Computed values

crystal  case  functional  remark  result
gaseous CH3OC(O)CCH2  -  ωB97M-V//ωB97X-D3(BJ)  not checked against measurements  adiabatic electron affinity 1.73 eV
gaseous ZnH(OtBu)  name: (tert-butoxo)hydridozinc  CCSD(T)//ωB97X-D3(BJ)  not checked against measurements; the ion is at best metastable  adiabatic electron affinity -0.12 eV; anion vertical detachment energy 0.99 eV
gaseous NbMe  name: methylniobium  ωB97M-V//ωB97X-D3(BJ)  not checked against measurements; a ground state's spin is unsure  adiabatic electron affinity 0.67 eV; anion vertical detachment energy 0.67 eV
gaseous Li(allyl)  name: (allyl)lithium  CCSD(T)//ωB97X-D3(BJ)  not checked against measurements; more diffuse functions might bind the anion more  adiabatic electron affinity 0.23 eV; anion vertical detachment energy 0.23 eV